Simulation summary

With HSE06, we obtain for As1 Mg2 Sc1 Se2 (P3m1) a theoretical Eg^dir of 2.44 eV.
With r2SCAN, we obtain for As1 B1 Nb2 (P6₃/mmc) a volumetric mass density of 7.57 g/cm3, a ΔE vs. competing phases of 22 meV per atom and a Fermi-level density of states of 0.29 per eV per atom.
With r2SCAN+U, we obtain for Co1 Cs1 Mn2 O6 (P3̄1m) a volumetric mass density of 4.43 g/cm3 and a ΔE vs. competing phases of -71 meV per atom.
Calculations on Ga12 Mg1 N2 (R3̄m) (treated as non-magnetic) with r2SCAN yield a volume of 19.0 A^3/atom.
Calculations on Ag3 Cu1 Si2 Te6 (P1) with phonons at Γ and the response to a field (r2SCAN+rVV10) yield a static relative permittivity supplied to AMSET of 14.0 and a ħω_po of 20 meV.
With HSE06, we obtain for tungsten dioxide (P6̄m2) a theoretical VBM–CBM gap of 1.72 eV.
Calculations on Zr2Nb5Pb (P4/mmm) with r2SCAN yield a magnetic moment per atom of 0.00 μ_B/atom.
Calculations on ZnAlON (Pmm2) (temperature: 300, grain: 20) with Boltzmann equation in PET-MAD, on a structure that the potential relaxed and DFT didn't yield an average lattice thermal conductivity at 300 K from the Boltzmann transport equation with a machine-learned potential of 48.82 W/m·K, a lattice thermal conductivity (LTC) along the highest-LTC direction, MLFF-based BTE, 300 K of 61.72 W/m·K, a smallest eigenvalue of κ_lat (ML potential, phonon BTE, T = 300 K) of 33.50 W/m·K, a max-to-min anisotropy ratio of the phonon thermal conductivity at 300 K from BTE calculations with a machine-learned force field of 1.84, an isotropic average of κl at 300 K in the absence of isotopic disorder (MLFF-based Boltzmann transport calculation) of 52.39 W/m·K and an average phonon broadening relative to mode frequency at 300 K from the BTE with a machine-learning force field of 0.84 %.
Calculations on Cl1 O2 P1 (Pna2₁) with HSE06 yield a magnetic moment per atom of 0.00 μ_B/atom.
Calculations on the (100) surface of Pt2Al (Fm-3m) with r2SCAN yield a work function Φ of 4.72 eV.
With r2SCAN+DMFT at 600 K with no U on the anions and a fixed double counting, we obtain for Mn4AsTe2 (I4/mmm) (double counting: fixed, bands: r2scan, kelvin: 600) a resistivity change with the assumed scattering rate scaled by 0.1 of 0.00 %, a DMFT-calculated S²/ρ in the PM phase at 600 K of 0.9 μW/(cm K²) and a paramagnetic DMFT electronic thermal conductivity at 600 K of 1.5 W/m·K.
Calculations on K1 O6 Sr1 Ta1 Ti1 (F4̄3m) with r2SCAN yield a volumetric mass density of 6.07 g/cm3, a ΔE vs. competing phases of 17 meV per atom and a cohesive energy of 6.41 eV per atom.
With r2SCAN, we obtain for the (01-12) surface of BeSiF6 (R-3) a valence band maximum below the vacuum level of 10.79 eV.
With derived from displacements and Berry phases for the dielectric response (r2SCAN+U), we obtain for Ba2 Ni1 O6 U1 (Fm3̄m) a wavenumber of the lowest infrared-active vibration of 110 1/cm.
Calculations on 2H-tungsten telluride (P6₃/mmc) (temperature: 900, bands: hse06, carriers: electrons, doping: 19) with r2SCAN's bands fitted to HSE06's (with spin-orbit coupling) yield a HSE06+SOC band gap of the bands used of 1.10 eV.
Calculations on Cu2 Li5 Si2 (P3̄m1) with r2SCAN yield a volumetric mass density of 3.11 g/cm3, a ΔE vs. competing phases of 67 meV per atom, a cohesive energy of 2.99 eV per atom and a Fermi-level density of states of 0.22 per eV per atom.
With r2SCAN+rVV10, we obtain for Cs3KBa3Zn4Sn4Te17 (R3m) a volume of 42.1 A^3/atom.
Calculations on aluminum trichloride (R3̄c) with r2SCAN yield an energy of the next band above the CBM at the same k-point, relative to the CBM of 2.99 eV, a minimum splitting between the top two valence bands near the VBM of 0.02 eV, a smallest principal effective mass of holes of 0.56 m0, an effective hole mass mh* along the direction of largest mass of 3.62 m0, an absolute VBM offset between spin channels of 0.00 eV and a vertical energy spacing from the valence band edge to the next band below of 0.18 eV.
Calculations on As2 Cs2 O16 Sn1 Ti1 W2 (P1) (temperature: 300) with HSE06 yield a directionally averaged lattice thermal conductivity κL of the isotopically pure crystal at 300 K from the HSE06 phonon BTE of 0.68 W/m·K, a proportion of heat-carrying phonon scattering due to 4-phonon interactions at 300 K (Peierls-Boltzmann equation, HSE06 hybrid functional) of 33.2 %, a MFP below which phonons contribute 50% of κ_lat at 300 K (HSE06, BTE) of 3.4 nm, a κph(300 K) along a from HSE06 Boltzmann transport calculations of 0.87 W/m·K and a lattice part of the thermal conductivity parallel to c at 300 K (Boltzmann transport theory, HSE06 hybrid DFT) of 0.29 W/m·K.
With r2SCAN, we obtain for B1 La1 N2(100) (P2₁) a surface energy of 1.03 J/m2.
With r2SCAN+U, we obtain for Ca1 Co1 O6 Ti2 (P4₂/nmc) a bulk elastic modulus of 212 GPa.
With r2SCANh, we obtain for Li5BaYCdBi2Sb2 (P3m1) a theoretical VBM–CBM gap of 0.84 eV.
Calculations on Ge1 In2 S1 (I4̄2d) (temperature: 300) with Boltzmann equation in r2SCAN yield an orientation-averaged phonon thermal conductivity at 300 K from r²SCAN Boltzmann transport calculations of 8.00 W/m·K, a r2SCAN BTE phonon thermal conductivity κph in the direction of poorest heat conduction at 300 K of 7.78 W/m·K, a κL,max/κL,min at 300 K (r2SCAN, BTE) of 1.04, a mean relative spectral width of the phonon modes at 300 K from Boltzmann transport theory at the r²SCAN level of 1.02 % and an off-diagonal share of the lattice thermal conductivity at 300 K from r2SCAN Boltzmann transport of 1.54 %.
With r2SCAN+U, we obtain for nickel chlorate (P2₁) a modulus of rigidity of 17 GPa and a Young's modulus (Y) of 43 GPa.